DFT results

rev-vdW-DF2 gives the reaction Hf(HCl)Cp2(NH)Cl* → HfCp2(NH)Cl* + HCl* on Hf/N-terminated HfN(100) (remark: the barrier may be far too high, as the path may not begin at the reactant's lowest pose; a reactant or product has no intact minimum) a r(Hf···Cl) of the scissile bond in the transition structure of 3.36 angstrom, a rigid-slab imaginary frequency at the first-order saddle point, given as a positive number of 24 cm⁻¹, a net charge on the adsorbate at the saddle point (Bader partitioning) of -0.95 e and a zero-point energy correction to the forward activation energy of 0.12 eV.